Simulation summary

Calculations on AgGaO2 (space group Pna21) (-1% biaxial strain in the (100) plane) with HSE06 yield a theoretical bandgap energy of 1.85 eV. In experiments on unstrained AgGaO2 (β, cristobalite structure, Pna21), the band gap is 2.18 eV.
Calculations on Co2Se (space group Cmcm) with SCAN+rVV10 yield an electronic density of states near the Fermi level (within about 0.2 eV) of 0.827 states/eV per atom, a spin polarisation near the Fermi level of -29.11 % and a largest local spin magnetic moment μ_spin of 1.701 Bohr magnetons.
Calculations on NbGaBa2O6 (space group P4/mmm, #123) (-0.8% uniaxial deformation along [100]) with r2SCAN+D3(BJ)-ATM yield an E_strain of 0.694 meV atom⁻¹ and a uniaxial tensile stress (negative in compression) of -2.126 GPa.
With SevenNet-l3i5 (machine-learned potential), we obtain for ordered ZnSn0.5Si0.5O3 (space group R3, #146) an incompressibility of 197 GPa.
With r2SCAN, we obtain for AlAgPtSc (space group F-43m, #216) (with the lattice vectors of ScPtCuAl) a mean nearest-neighbour (NN) spacing of 2.713 Å and an average distance from the Ag site to its 8 nearest neighbors of 2.713 Å.
With SCAN+rVV10, we obtain for Ru3Co2Rh3 (space group Pmm2) an electronic density of states near the Fermi level (within about 0.2 eV) of 1.012 states/eV per atom, a spin polarisation near the Fermi level of 4.98 % and a largest local spin magnetic moment μ_spin of 1.964 Bohr magnetons.
With HSE06, we obtain for Ir2FeHf (space group P4/mmm, #123) (remark: doubtful: the cell isn't fully relaxed) a heat of formation of -0.75 eV atom⁻¹.
Calculations on Lu2SbBi (space group R-3m, #166) with PET-OMat-S (machine-learned potential) yield an elastic stiffness constant C44 of 42.89 GPa, a Poisson's ratio from the Hill-averaged bulk and shear moduli of 0.275, a polycrystalline longitudinal sound velocity of 3.136 km s⁻¹, a transverse elastic wave velocity in the polycrystal of 1.748 km s⁻¹ and a Debye temperature from elastic wave velocities of 187.8 K.
Calculations on CdTlSbBr6 (space group P312, #149) with r2SCAN yield a V/N of 36.0 Å^3/atom.
With PBEsol, we obtain for Cd6S5Te (space group R3) (-0.5% uniaxial strain along [1-100]) a V/N of 26.1 Å^3/atom.
With r2SCAN, we obtain for Ti2S3 (space group R-3) (+1.5% uniaxial strain along [11-20]) a V/N of 17.8 Å^3/atom.
Calculations on FeMn2PtNi4 (space group Pmmm) with r2SCAN+rVV10 (remark: not the ground state) yield a magnetic moment per atom of 1.71 μ_B/atom.
With MEAM (force field), we obtain for CoNi7 (space group R-3m, #166) (remark: doubtful: the cell is unstable against strain in DFT) an elastic stiffness constant C11 of 317.8 GPa, an elastic stiffness constant C12 of 153.9 GPa, an elastic stiffness constant C13 of 83.58 GPa, an elastic stiffness constant C33 of 394.5 GPa and an elastic stiffness constant C44 of 10.58 GPa.
Calculations on AlCrY2O6 (space group P4/mmm, #123) with r2SCAN+rVV10 (remark: not the ground state) yield an electron effective mass m* of 0.49 m₀.
Calculations on EuPd5 (space group P6/mmm) (+0.5% biaxial strain in the (0001) plane) with PBEsol yield a V/N of 17.8 Å^3/atom.
Calculations on Fe2Sn (space group P-3m1) (spins ferromagnetic) with MS0 yield an electronic density of states near the Fermi level (within about 0.4 eV) of 0.571 states/eV per atom, a spin polarisation near the Fermi level of -27.89 % and a largest local spin magnetic moment μ_spin of 2.745 Bohr magnetons.
Calculations on Ni8Pt3Fe (space group P2/m, #10) (under biaxial strain of +3% in the (100) plane) with SevenNet-l3i5 (machine-learned potential) yield an E_strain of 17.69 meV atom⁻¹ and a mean in-plane stress (negative in compression) of 7.370 GPa.
With PBEsol, we obtain for InZn2Pd3 (space group P4/mmm, #123) (-2.4% uniaxial deformation along [100]) a V/N of 14.9 Å^3/atom.
Calculations on Sr3Ga2O6 (space group I4/mmm) with MACE-MPA-0 (machine-learned potential) yield an incompressibility of 111 GPa.
Calculations on Ga6Ta5 (space group Cmmm, #65) (at p = 20 GPa) with PBEsol yield an electronic density of states near the Fermi level (within about 0.4 eV) of 0.397 states/eV per atom.
Calculations on ordered InP0.25Sb0.75 (space group I-42m, #121) with r2SCAN yield a Voigt–Reuss–Hill shear modulus of 25.16 GPa, a VRH-averaged elastic modulus E of 64.40 GPa, an elastic stiffness constant C11 of 71.30 GPa, an elastic stiffness constant C12 of 37.55 GPa and an elastic stiffness constant C13 of 37.63 GPa.
With HSE06+D3, we obtain for 2H-SnS2 (space group P-3m1) (+2.4% shear strain between [1-100] and [11-20]) an electron effective mass m* of 0.45 m₀.
With rMGGAC, we obtain for InGa3SbAs3 (space group P3m1) a theoretical bandgap energy of 0.83 eV.
With N12, we obtain for ordered Mg0.8Zn0.2Se (space group R-3m, #166) a median of the optical transition energies of 5.101 eV.
Calculations on Ag2CuAu9 (space group Cmmm, #65) with vdW-DF2 yield a theoretical bandgap energy of 0.00 eV.
With LDA (VWN), we obtain for NiAs-type SnIr (under biaxial strain of +0.75% in the (11-20) plane) a theoretical bandgap energy of 0.00 eV.
Calculations on Al2Cu12MgLi (space group Imm2, #44) (under biaxial strain of -1.6% in the (010) plane) with r2SCAN yield a first-shell Li bond distance (max.) of 2.580 Å and an ε_⊥ (normal to the (010) plane) of 0.825 %.
Calculations on HfMn2TeO8 (space group Cmmm, #65) (ferromagnetic order) with ωB97X yield a magnetic moment per atom of 0.50 μ_B/atom.
Calculations on VPO5 (space group P42/mbc, #135) (+2% uniaxial deformation along [001]) with HSE06 yield a theoretical bandgap energy of 3.39 eV.
Calculations on Zr2Lu2S7 (space group Fd-3m, #227) with PBEsol yield a Voigt–Reuss–Hill shear modulus of 24.72 GPa, a VRH-averaged elastic modulus E of 67.56 GPa, an elastic stiffness constant C11 of 140.2 GPa, an elastic stiffness constant C12 of 56.38 GPa and an elastic stiffness constant C44 of 17.11 GPa.
Calculations on ordered CsCd0.5Zn0.5F3 (space group Fm-3m, #225) with optB88-vdW (remark: doubtful: the differences between the cells may be largely numerical noise or rounding) yield an incompressibility of 66 GPa.
With rVV10, we obtain for bromoform (CHBr3) (space group P63, #173) (at p = 3 GPa) a V/N of 20.0 Å^3/atom.